Calculated properties

Al transport along the Σ9 (114) symmetric [1-10]-tilt grain boundary in face-centered cubic Cu / PBEsol (remark: the same calculation in r2SCAN missed its lab check) / migration energy of the Al–vacancy pair on Cu sites along [1-10]: 0.65 eV / migration energy of the Al–vacancy pair on Cu sites along [22-1]: 0.72 eV / barrier to aluminum migration by an interstitial or interstitialcy mechanism along [1-10]: 0.56 eV
water attack on the SiN_x model cluster Si(OH)$_3$-NHSiH$_3$ in the aqueous phase with rupture of the Si–N bond, in neat water with 4 additional explicit waters, associative route / ωB97M-V/SMD//B3LYP-D4 (remark: this method missed its lab check) / electronic energy of INT3 (adduct) relative to the separated reactants: -48.6 kJ/mol / relative electronic energy of TS4 (Si–N bond breaking, separated reactants set to zero): -38.5 kJ/mol / relative electronic energy of the product complex (separated reactants set to zero): -76.0 kJ/mol
SiF$_4$ on pristine cubic (bixbyite) Y$_2$O$_3$(111), 0.52 intact molecules per nm² / r²SCAN+rVV10 (remark: not checked against measurements; at best metastable, as a reacted form is lower in r2SCAN+rVV10) / E$_{ad}$ (negative values indicate attraction to the surface): -2.46 eV
the gas-phase dissociation Cu(MeCp)2⁻ → Cu(MeCp)⁻ + MeCp / ωB97M-V//ωB97X-D3(BJ) (remark: not checked against measurements) / dissociation energy at 0 K: 3.31 eV
InGaZnO$_4$ (space group No. 10), tin–nitrogen complex (Sn$_\text{In}$–N$_\text{O}$), ordered cations, In site: 6 O, ⟨d⟩ = 2.19 Å, O site: 1 Ga + 3 In, ⟨d⟩ = 2.15 Å, M = 1 μB (q = +3) and 2 μB (q = +2), metastable state for q = +2 / DD-r²SCAN (remark: it has rearranged away from the named sites; one charge is never the lowest (negative U); the pair isn't bound at some charges) / E(+3/+2) - E$_{VBM}$: 3.31 eV / E$_{CBM}$ - E(+3/+2): 0.77 eV
the reaction CHNH* → CNH* + H* on Al/Ru-terminated RuAl(110) / r²SCAN+rVV10//rev-vdW-DF2 (remark: the same calculation in rev-vdW-DF2 missed its lab check; the slab's lower magnetic state isn't used) / forward barrier E$_a$,fwd, referenced to the adsorbed reactant: 0.76 eV
amorphous indium zinc oxide with an atomic In:Zn ratio of 1:3, Zn atom (neighbours O at 1.97, 2.02, 2.03 and 2.03 Å; nearest metal Zn at 2.69 Å; 2.05 Å from the defect) at an O vacancy holding one H (charge 0; as H on metal; the missing O was bonded to 4 Zn; nearest metals Zn at 1.9 Å, Zn at 2.1 Å, Zn at 2.1 Å, Zn at 2.7 Å and Zn at 3.3 Å) / HSE06 on r²SCAN geometries (remark: not checked against measurements; a learned potential made the glass; the structure isn't a minimum in HSE06; it may ionize in a larger cell; the isotropic part lacks core polarization; this form is never the stable one in HSE06) / ⁶⁷Zn isotropic hyperfine parameter A$_{iso}$: 17.3 MHz / principal value of A(⁶⁷Zn) with the smallest magnitude: 16.8 MHz / ⁶⁷Zn hyperfine tensor eigenvalue of second-largest magnitude: 16.9 MHz / principal ⁶⁷Zn HFCC (largest in magnitude): 18.3 MHz
Zn_5/Si(100)-p(2×2), clean, asymmetric dimers, lowest-energy structure found, unreacted with the surface / rev-vdW-DF2 (remark: the same calculation in r2SCAN+rVV10 missed its lab check) / energy per atom to break the cluster up completely into isolated adatoms on the surface: 0.12 eV / energy required to detach a single atom from the cluster onto the bare surface as an isolated adatom: 0.42 eV / E/atom above the bulk metal: -0.09 eV / per-atom atomization energy of the supported cluster, to free atoms and the bare surface: 1.19 eV / fragmentation energy, N → 3 + 2 atoms, both fragments adsorbed: 0.55 eV